Na3Mg2P5O16 [P2/c], at 600 K
functional: r²SCAN
frequency below which heat is carried in 100 nm grains (50%): 72 cm-1
frequency below which heat is carried in 100 nm grains (90%): 548 cm-1